* V2Al in I4/mmm, No. 139: vdW-DF-cx mean density of states in a window of roughly ±0.4 eV centred on EF 0.991 states/eV per atom
* NbMo2CrC2 in P3m1, No. 156: r2SCAN meta-GGA (remark: doubtful: the average over energy may be far from the value at the Fermi level itself, and can even change the other way) mean density of states in a window of roughly ±0.4 eV centred on EF 0.552 states/eV per atom
* MgNbPd6 in P4/mmm, No. 123, substitutional molybdenum impurity at the niobium site (MoNb), 1 of 4 replaced: HISS (remark: doubtful) mean density of states in a window of roughly ±0.4 eV centred on EF 0.184 states/eV per atom
* Ca2RuIrO6 in C2/m, No. 12: rMS-RPBEl mean density of states in a window of roughly ±0.4 eV centred on EF 0.441 states/eV per atom, DOS spin polarization near EF -10.84 %, maximum spin magnetic moment on a single atom 1.261 Bohr magnetons
* Sc6Sb5Te in C2/m, No. 12: r2SCAN meta-GGA mean density of states in a window of roughly ±0.4 eV centred on EF 0.269 states/eV per atom
* SrMg2Au in Cmcm, No. 63, substitutional potassium impurity at the strontium site (KSr), 1 of 8 replaced: r²SCAN+SOC mean density of states in a window of roughly ±0.4 eV centred on EF 0.505 states/eV per atom
* Cr8N in P42/mnm, No. 136: HSE12 mean density of states in a window of roughly ±0.4 eV centred on EF 0.472 states/eV per atom
* Pd7Cu3 in C2/m, No. 12, neutral palladium-site vacancy (VPd) (site 2 of 4), 30 atoms per supercell: DFT (PBEsol) mean density of states in a window of roughly ±0.4 eV centred on EF 1.061 states/eV per atom
* Sr8ZnBi5 in I-4, No. 82, neutral strontium self-interstitial (Sr_i), 28 atoms per supercell: r2SCAN meta-GGA (remark: doubtful: a label or description may not fit the structure that was computed) mean density of states in a window of roughly ±0.4 eV centred on EF 0.342 states/eV per atom
* Zr3Te2 in I4/mmm: r²SCAN+D3(BJ) mean density of states in a window of roughly ±0.4 eV centred on EF 0.605 states/eV per atom
* CoPd2Ni in P-6m2, No. 187: r2SCAN meta-GGA mean density of states in a window of roughly ±0.4 eV centred on EF 1.011 states/eV per atom, DOS spin polarization near EF -72.04 %, maximum spin magnetic moment on a single atom 2.191 Bohr magnetons
* Zr5AlPb2 in C2/c: r2SCAN meta-GGA mean density of states in a window of roughly ±0.4 eV centred on EF 0.880 states/eV per atom
* Y6VO12 in R-3, No. 148, neutral copper at an interstitial site (Cu_i), 38 atoms per supercell: optPBE-vdW mean density of states in a window of roughly ±0.4 eV centred on EF 0.081 states/eV per atom, DOS spin polarization near EF -78.31 %, total spin magnetic moment of the cell 1.002 Bohr magnetons, maximum spin magnetic moment on a single atom 0.538 Bohr magnetons
* Ca2RhPd3Ge4 in P-4m2, No. 115: r2SCAN meta-GGA mean density of states in a window of roughly ±0.4 eV centred on EF 0.429 states/eV per atom
* In5AlN4P2 in P3m1, No. 156: HSE06 hybrid DFT mean density of states in a window of roughly ±0.4 eV centred on EF 0.062 states/eV per atom, isotropic shear modulus μ (Hill approximation) 39.83 GPa, Hill Young's modulus EH 106.5 GPa, elastic modulus C11 157.2 GPa, elastic modulus C12 82.31 GPa, elastic modulus C13 74.52 GPa
* InRuGa in Cmcm, No. 63: OFR2 mean density of states in a window of roughly ±0.4 eV centred on EF 0.398 states/eV per atom